We ran HISS on a vacancy on the Si sublattice near the nitrided SiO$_{2}$/4H-SiC interface on the polar faces (3.2 Å inside 4H-SiC at interface 1 with nitrided SiO$_{2}$ (Si face, (0001))) (remark: one site in one model; a metastable level in HSE06; the same calculation in HSE06 missed its lab check) and found that its -1/-2 CTL referenced to the 4H-SiC VBM is 2.58 eV.